{"compound": "interstitial O in a stack of monoclinic HfO2(001) between TiN(111) electrodes", "system": "1.3 Å from the electrode's outer plane at interface 2, 6.3×10¹³ per cm²", "method": "GGA-PBEsol", "remark": "one site in one model; the oxide holds a little charge at the Fermi level; only its sign was checked against measurements", "ΔΦB,n (> 0 when the effective work function increases) [eV]": -0.01}